With LDA+U, we obtain for AuPbSeF (#129) a calculated E$_{gap}$ of 0.39 eV. With DFT-HSE06, we obtain for AuTaBr$_6$ (#148) a calculated E$_{gap}$ of 1.75 eV. Calculations on Nb$_5$MnRh$_4$ (#123) with HISS yield a calculated E$_{gap}$ of 0.00 eV. With DFT-HSE06, we obtain for Hf4CoNi3Si4 (Pmm2) (on the lattice of V4CoNi3Si4) a calculated E$_{gap}$ of 0.00 eV.